Computed values

crystal, space group, system, method, remark, result
DyIr2Si2, I4/mmm, (105) surface plane, DFT (r2SCAN), -, surface energy 1.92 J/m2
CrTa2O6, P4_2/mnm, -, hybrid DFT (HSE06), -, calculated least direct gap 1.19 eV
CuSbP2Te6, R-3, -, DD-r2SCANH with spin-orbit coupling, -, calculated band gap 0.83 eV
SrRh2O4, Fd-3m, -, DFT (r2SCAN), -, calculated least direct gap 1.80 eV
Pd12InBi3, P4/mmm, "(114) surface plane, slab: large", RPBE, -, adsorption energy of C by RPBE 2.93 eV
Bi2OS2, P4/nmm, hydrogen interstitial, a hydrogen-like model (on r2SCAN+rVV10's band mass), a hydrogen-like estimate, "defect's deepest level, from the nearer band edge 0.00 eV; defect's donor level, below the conduction-band bottom 0.00 eV"
Cs2(SH)I, P2_1/m, -, r2SCAN+rVV10, -, density 4.13 g/cm³; energy above competing phases 17 meV/atom; cohesive energy 2.97 eV/atom
Sc3O3(AsO4), R3m, -, hybrid DFT (HSE06), -, calculated least direct gap 6.49 eV; calculated band gap with spin-orbit coupling 6.31 eV; density 3.57 g/cm³; energy above competing phases 38 meV/atom